First-principles data

FeAsS (P21/c)
functional: r2SCAN
Fe-projected mean phonon frequency: 295 cm^-1
As-projected mean phonon frequency: 203 cm^-1
S-projected mean phonon frequency: 352 cm^-1

Sr3Mg2Cu2As4 (P-3m1, no. 164), for T = 300 K
functional: r2SCAN
phonon thermal conductivity in the a direction inside one 100 nm grain: 3.3 W/m-K
lattice thermal conductivity along the b axis within a single 100 nm grain: 3.3 W/m-K
lattice thermal conductivity along the c axis within a single 100 nm grain: 2.1 W/m-K

Cu2CdGeTe3Se (Cm, no. 8)
functional: HSE06 with spin–orbit coupling
S (undoped, τ ∝ 1/DOS, 300 K): -579 μV/K
S (undoped, τ ∝ 1/DOS, 600 K): -369 μV/K
S (undoped, τ ∝ 1/DOS, 900 K): -268 μV/K

AgMnV2O7 (C2, no. 5), for T = 300 K
functional: r²SCAN+U
lattice thermal conductivity along the a axis: 1.1 W/m-K
lattice thermal conductivity along the b axis: 1.0 W/m-K
phonon thermal conductivity parallel to c: 1.4 W/m-K

TiAuAl (F-43m, no. 216), for T = 600 K
functional: r2SCAN
median MFP of heat-carrying phonons: 65 nm
median group speed of heat-conducting phonon modes: 2.5 km s⁻¹
median heat-carrier lifetime: 25 ps

Cu2HgSnSe2S2 (C2, no. 5), for T = 300 K
functional: r2SCAN
frequency at 50% cumulative lattice thermal conductivity for 100 nm grains: 31 cm^-1
frequency at 90% cumulative lattice thermal conductivity for 100 nm grains: 86 cm^-1

Sc6InS4 (Cmcm, no. 63)
functional: r2SCAN
ρa(300 K): 73 micro-ohm cm
b-axis resistivity at 300 K: 86 micro-ohm cm
resistivity ρc at T = 300 K: 170 micro-ohm cm

SrZnCl4 (I41/a, no. 88), holes
functional: r²SCAN with spin–orbit coupling
thermopower S with 1e+18 carriers/cm³ at 300 K: 698 μV/K
thermopower S with 1e+19 carriers/cm³ at 300 K: 500 μV/K
thermopower S with 1e+20 carriers/cm³ at 300 K: 308 μV/K
thermopower S with 1e+21 carriers/cm³ at 300 K: 137 μV/K